Computed values

Calculations on Cd3Zn2S3Se2 [Cm] with Stillinger-Weber (force field) yield a volume of 23.8 Å³/atom.

With DFT (LDA), we obtain for the Os-Fe-Sn compound Os2FeSn [Fm-3m, no. 225] (remark: doubtful: it includes the strain energy of another functional's geometry) a formation energy of 0.47 eV/atom.